We ran PBEsol on CuAl2O2S2 in Imma and found that its electronic density of states near the Fermi level (within about 0.4 eV) is 0.268 states/eV per atom.
We ran LDA on a neutral B vacancy in AlB2-type TiB2 in P6/mmm (24-atom cell) and found that its electronic density of states near the Fermi level (within about 0.4 eV) is 0.273 states/eV per atom.
When C-site N in hexagonal WC in P-6m2 (1 in every 18 substituted) is calculated with PBE, the electronic density of states near the Fermi level (within about 0.4 eV) is 0.114 states/eV per atom.
When Zn substituting for Al in ThAl2 in Fd-3m (1 in 16) is calculated with r2SCAN, the electronic density of states near the Fermi level (within about 0.4 eV) is 0.760 states/eV per atom.
We ran PBEsol on Pb3Ge2Si in P3m1 and found that its electronic density of states near the Fermi level (within about 0.4 eV) is 0.156 states/eV per atom.
When Li2ZnSi3 in Cm is calculated with PW91, the electronic density of states near the Fermi level (within about 0.4 eV) is 0.166 states/eV per atom.
When B1 AlAs is calculated with PBEsol (remark: doubtful), the electronic density of states near the Fermi level (within about 0.4 eV) is 0.331 states/eV per atom.
When MnOF in Pnma is calculated with LDA, the electronic density of states near the Fermi level (within about 0.4 eV) is 0.224 states/eV per atom, the spin polarization near the Fermi level is 99.95 % and the largest single-site spin moment (m_max) is 3.942 Bohr magnetons.